Computed values

Within r²SCAN, Si_Al (next to 9 Al and 3 Cr) in α-Cr₅Al₈ (1 out of 16) (remark: doubtful: the cells may be in different spin or electronic states, so their differences needn't come from the stated change) is found to have an energy of substitution of 1.07 eV. Within r²SCAN, Cd_Pd in SrPdGe₃ [I4mm, tetragonal] (1 out of 5) is found to have an energy of substitution of 1.61 eV. Within HSE, Bi_Sb in Pd₂InSb [P6̄m2, hexagonal] (1 out of 8) is found to have an energy of substitution of 0.33 eV. Fe substituting for Pt in PtAg3 [Pm-3m] (1 in 8) was studied in vdW-DF2 (remark: doubtful: it includes the strain energy of another functional's geometry), where its energy of substitution equals 1.34 eV. Zn_Co in B2 CoSi (1 out of 16) was studied in r²SCAN, where its energy of substitution equals 3.48 eV. Within r2SCAN+rVV10, Mn_Rh in KRhTe₂ [R3m, rhombohedral] (1 out of 7) is found to have an energy of substitution of 0.08 eV. Within OFR2, Bi substituting for Sn in Ni3Sn [I4/mmm] (1 in 8) (remark: doubtful: it includes the strain energy of another functional's geometry) is found to have an energy of substitution of 1.35 eV. Within BEEF-vdW, Sb_Nb in NbPt₂ [Immm, orthorhombic] (1 out of 9) (remark: doubtful: it includes the strain energy of another functional's geometry) is found to have an energy of substitution of 2.03 eV.